Simulation summary

[r²SCAN] AuAgIn (No. 107), V_Ag[0], 27-atom simulation cell, with respect to the elemental phases: energy of formation = 0.10 eV
[rVV10] Sn2Te3 (No. 166), B_i[0], Sn-rich limit, 35-atom supercell: energy of formation = 1.28 eV
[OFR2] Ta2NbW4 (No. 8), V_W[0] (site 3 of 4), 28-atom simulation cell, with respect to the elemental phases (remark: doubtful: it includes the strain energy of another functional's geometry): energy of formation = 4.05 eV
[LDA] Co9B2Si4 (No. 121), V_Co[0] (12-fold site), 30-atom simulation cell, with respect to the elemental phases (remark: doubtful: it includes the strain energy of another functional's geometry): energy of formation = 1.59 eV